Simulation summary

PBE gives CuCd$_3$Zn$_2$O$_6$ (P3m1) an electronic density of states near the Fermi level (within about 0.4 eV) of 0.248 states/eV per atom, a spin polarization near the Fermi level of -41.51 % and a maximum local spin moment of 0.483 μ_B.

rev-vdW-DF2 predicts that Ti$_2$Sn$_2$S$_5$Se$_3$ (Pm) (uniaxial [100] strain of -1.6%) has an electronic density of states near the Fermi level (within about 0.4 eV) of 0.298 states/eV per atom, an E$_{strain}$ of 1.780 meV per atom and a uniaxial stress σ (positive in tension) of -1.539 GPa.